Calculated properties

| compound | space group | case | theory | remark | result |
|---|---|---|---|---|---|
| theta-MnN | - | Zn substituting for Mn, substituted fraction x = 1/16 | r2SCAN | - | substitution energy 1.50 eV |
| In7GaTe2Se6 | P3m1, No. 156 | neutral missing In atom (site 6 of 7), 48-atom cell, chemical potentials of the pure elements | GAM | doubtful: it includes the strain energy of another functional's geometry | defect formation energy 1.74 eV |
| AgZnGaSe3 | Cm | (010) surface, 6.0 Å film | HSE06 | - | surface energy 0.31 J/m² |
| MnFe | R-3m, No. 166 | (11-20) surface plane, 6.1 Å thin film | MS1 | doubtful | work function 3.79 eV |
| Sr2PdAg | P2_1/m, No. 11 | - | PET-OMat-S (machine-learned potential) | - | bulk modulus 32 GPa |
| Ca2InGaN2 | P4mm | neutral Ga vacancy, 24-atom cell, from the pure elements | r2SCAN | doubtful | defect formation energy 2.79 eV |
| LaGa2 | Fd-3m, No. 227 | Pb substituting for Ga, x_Pb = 25% | r2SCAN | - | lattice constant a 8.509 Å; mean distance from the doped site to its 6 nearest neighbours 3.210 Å; change in volume per atom 15.44 % |
| Ag3Cu4 | Cm, No. 8 | (010) surface plane, 4.1 Å thin film | r2SCAN | - | calculated band gap 0.00 eV |
| WCrFeAl | F-43m, No. 216 | (110) surface plane, 4.1 Å thin film | HSE06 | - | net moment 1.10 μB per atom |
| YZr4Ru5 | P4/mmm, No. 123 | Sc substituting for Y, substituted fraction x = 1/4 | rev-vdW-DF2 | - | density of states within about 0.4 eV of the Fermi level 0.335 states/eV per atom |
| CrPdAs | P-62m, No. 189 | P substituting for As (next to 6 Cr and 3 Pd), x_P = 16.7% | r2SCAN | - | lattice constant a 6.585 Å; lattice constant c 3.672 Å; mean distance from the doped site to its 9 nearest neighbours 2.495 Å; change in volume per atom -1.621 % |
| FeTi2Si2 | C2/m, No. 12 | - | PET-OMat-S (machine-learned potential) | - | volume 14.0 Å³ per atom |